Simulation summary

Crystal, Space group, Case, Theory, Result
Ti2NbHfO8, Immm, -, hybrid DFT (HSE06), density of states within about 0.4 eV of the Fermi level 0.098 states/eV per atom; spin polarisation near the Fermi level 94.32 %; largest spin moment on one atom 0.353 μB
AgPt3Y2Ge4, P-4m2, "neutral Pt on the Y site (PtY), 30-atom cell", hybrid DFT (HSE06), density of states within about 0.4 eV of the Fermi level 0.330 states/eV per atom
AlMo14W, P4/mmm, "neutral O at an interstitial site (O_i), 32-atom cell", DFT (PBEsol), density of states within about 0.4 eV of the Fermi level 0.578 states/eV per atom
Nb2PtSe6, C2/m, "neutral O at an interstitial site (O_i), 27-atom cell", DFT (LDA), density of states within about 0.4 eV of the Fermi level 0.246 states/eV per atom